* bare monoclinic HfO₂(1̄11) slab, one impact of a neutral 50 eV Ne atom, incident along the normal, aimed at a point 0.1 Å from the highest Hf atom, on a line that passes 1.69 Å from O at the top and 0.10 Å from Hf 0.9 Å below the top, slab at 0 K, depths below the host's highest atom, negative above it: r2SCAN molecular dynamics (remark: the pseudopotentials make the closest collision's repulsion too high; one trajectory, not a mean) distance from the projectile to the nearest atom at 19 fs 1.80 Å, distance from the projectile to the nearest atom at 22.8 fs 2.48 Å, distance from the projectile to the nearest atom at 26.5 fs 2.97 Å, distance from the projectile to the nearest atom at 30.2 fs 3.47 Å
* bare Pt(111) surface, one impact of a neutral 6.8 eV Xe atom, target at 0 K, bombarded at 30° to the normal, line of incidence 1.24 and 1.32 Å from two Pt atoms in the top surface plane, depth zero at the highest host atom, negative on the vacuum side: r2SCAN molecular dynamics (remark: one trajectory, not a mean) distance from the projectile to the nearest atom at 122.3 fs 2.70 Å, distance from the projectile to the nearest atom at 152.3 fs 2.76 Å, distance from the projectile to the nearest atom at 210.4 fs 3.20 Å, distance from the projectile to the nearest atom at 239.1 fs 3.59 Å, distance from the projectile to the nearest atom at 267.8 fs 4.02 Å, distance from the projectile to the nearest atom at 325.5 fs 4.61 Å
* C(0001) (graphite), one impact of a neutral 14 eV Ar atom, target at 0 K, bombarded at 60° to the normal, line of incidence 1.79 and 1.37 Å from two C atoms in the top surface plane, depth zero at the highest host atom, negative on the vacuum side: r2SCAN molecular dynamics (remark: one trajectory, not a mean) distance from the projectile to the nearest atom at 1.3 fs 3.46 Å, distance from the projectile to the nearest atom at 9.2 fs 3.10 Å, distance from the projectile to the nearest atom at 17.1 fs 2.86 Å, distance from the projectile to the nearest atom at 25.1 fs 2.63 Å, distance from the projectile to the nearest atom at 33.3 fs 2.36 Å, distance from the projectile to the nearest atom at 42 fs 2.18 Å
* bare W(110), one impact of a neutral 25 eV Cl atom, incident along the normal, on a line that passes 0.87 Å from W at the top and 0.84 Å from W 2.1 Å below the top, slab at 0 K, depths below the host's highest atom, negative above it: r2SCAN molecular dynamics (remark: one trajectory, not a mean) distance from the projectile to the nearest atom at 0.7 fs 3.57 Å, distance from the projectile to the nearest atom at 5.9 fs 2.96 Å, distance from the projectile to the nearest atom at 11 fs 2.36 Å, distance from the projectile to the nearest atom at 16.2 fs 1.80 Å, distance from the projectile to the nearest atom at 20.7 fs 1.53 Å, distance from the projectile to the nearest atom at 24.4 fs 1.66 Å
* Si(100)-(2×1):F with one F per dimer Si atom, one impact of a neutral 5 eV Cl atom, incident along the normal, on a line that passes 1.31 Å from Si 2.5 Å below the top and 0.63 Å from Si 3.9 Å below the top, slab at 0 K, depths below the host's highest atom, negative above it: r2SCAN molecular dynamics (remark: one trajectory, not a mean) distance from the projectile to the nearest atom at 292.5 fs 2.12 Å
* Si₃N₄ (amorphous, rearranged, with NH₂ and NH), one impact of a neutral 50 eV Ar atom, θ = 0° from the surface normal, impact parameter b = 1.12 Å (N, depth 4.2 Å) and 0.41 Å (Si, depth 5.2 Å), T_slab = 0 K, depth = 0 at the topmost host atom, negative above: r2SCAN molecular dynamics (remark: one trajectory, not a mean; a learned potential made the glass) distance from the projectile to the nearest atom at 0.8 fs 2.98 Å, distance from the projectile to the nearest atom at 5 fs 2.57 Å, distance from the projectile to the nearest atom at 9.2 fs 2.29 Å, distance from the projectile to the nearest atom at 13.4 fs 2.20 Å, distance from the projectile to the nearest atom at 17.6 fs 2.33 Å, distance from the projectile to the nearest atom at 21.9 fs 2.30 Å
* Cl:Si₀.₅Ge₀.₅(100)-2×1 with one terminal Cl on each of the two atoms of every dimer, one impact of a neutral 50 eV Ar atom, incident along the normal, aimed at a point 0.1 Å from the middle of the widest gap between the top atoms, on a line that passes 1.85 Å from Ge 1.2 Å below the top and 0.23 Å from Ge 2.5 Å below the top, slab at 0 K, depths below the host's highest atom, negative above it: r2SCAN molecular dynamics (remark: one trajectory, not a mean) distance from the projectile to the nearest atom at 26.1 fs 2.66 Å, distance from the projectile to the nearest atom at 30.4 fs 2.27 Å, distance from the projectile to the nearest atom at 41.2 fs 1.35 Å, distance from the projectile to the nearest atom at 88.1 fs 3.04 Å, distance from the projectile to the nearest atom at 156.6 fs 3.22 Å, distance from the projectile to the nearest atom at 201.6 fs 4.11 Å
* single MoS₂ sheet, one impact of a neutral 15 eV Ar atom, incident along the normal, aimed at a point 0.1 Å from the highest Mo atom, on a line that passes 1.77 Å from S at the top and 1.80 Å from S at the top, slab at 0 K, depths below the host's highest atom, negative above it: r2SCAN molecular dynamics (remark: one trajectory, not a mean) distance from the projectile to the nearest atom at 1.3 fs 3.73 Å, distance from the projectile to the nearest atom at 8.9 fs 3.18 Å, distance from the projectile to the nearest atom at 16.7 fs 2.67 Å, distance from the projectile to the nearest atom at 25.1 fs 2.28 Å, distance from the projectile to the nearest atom at 31.5 fs 2.16 Å, distance from the projectile to the nearest atom at 43.4 fs 2.28 Å
* bare Ru(0001) surface, one impact of a neutral 15 eV Ar atom, 0° off normal, aimed 0.1 Å from the center of the most open top-layer hollow, initial line of flight 1.46 and 1.58 Å from two top Ru atoms, T_sub = 0 K, depth w.r.t. the uppermost host atom (+ below, − above): r2SCAN molecular dynamics (remark: one trajectory, not a mean) distance from the projectile to the nearest atom at 56.7 fs 2.05 Å, distance from the projectile to the nearest atom at 76 fs 2.73 Å, distance from the projectile to the nearest atom at 91.2 fs 3.26 Å, distance from the projectile to the nearest atom at 105.4 fs 3.70 Å, distance from the projectile to the nearest atom at 119.4 fs 4.13 Å, distance from the projectile to the nearest atom at 133.4 fs 4.60 Å
* bare Cu(111) surface, one impact of a neutral 25 eV F atom, launched straight down at a 0 K slab, toward a spot 0.1 Å from the highest Cu atom, on a line 0.10 Å from a top Cu and 1.36 Å from another Cu 2.1 Å below the top, depths counted down from the highest host atom, negative values lying above it: r2SCAN molecular dynamics (remark: the pseudopotentials make the closest collision's repulsion too low; one trajectory, not a mean) distance from the projectile to the nearest atom at 0.5 fs 2.81 Å, distance from the projectile to the nearest atom at 4.3 fs 2.18 Å, distance from the projectile to the nearest atom at 8 fs 1.55 Å, distance from the projectile to the nearest atom at 12.5 fs 1.08 Å, distance from the projectile to the nearest atom at 15 fs 1.32 Å, distance from the projectile to the nearest atom at 21.7 fs 2.45 Å
* amorphous SiO₂ surface with a free OH density of 1.4 nm⁻², one impact of a neutral 15 eV Ar atom, incident along the normal, aimed at a point 0.1 Å from the highest Si atom, on a line that passes 1.28 Å from O at the top and 1.96 Å from H 0.1 Å above the top, slab at 0 K, depths below the host's highest atom, negative above it: r2SCAN molecular dynamics (remark: one trajectory, not a mean; a learned potential made the glass) distance from the projectile to the nearest atom at 1.3 fs 3.35 Å, distance from the projectile to the nearest atom at 8.8 fs 2.77 Å, distance from the projectile to the nearest atom at 16.3 fs 2.26 Å, distance from the projectile to the nearest atom at 25.3 fs 1.98 Å, distance from the projectile to the nearest atom at 35.8 fs 1.76 Å, distance from the projectile to the nearest atom at 40.3 fs 1.81 Å
* bare Mo(110) surface, one impact of a neutral 5 eV H atom, θ = 0° from the surface normal, impact parameter b = 0.87 Å (Mo, top layer) and 0.84 Å (Mo, depth 2.1 Å), T_slab = 0 K, depth = 0 at the topmost host atom, negative above: r2SCAN molecular dynamics (remark: one trajectory, not a mean; leaves out the loss to the electrons, which may be larger) distance from the projectile to the nearest atom at 9.5 fs 1.43 Å, distance from the projectile to the nearest atom at 11.5 fs 1.27 Å, distance from the projectile to the nearest atom at 17.2 fs 1.39 Å, distance from the projectile to the nearest atom at 22.3 fs 2.15 Å, distance from the projectile to the nearest atom at 28 fs 3.14 Å, distance from the projectile to the nearest atom at 34.1 fs 3.61 Å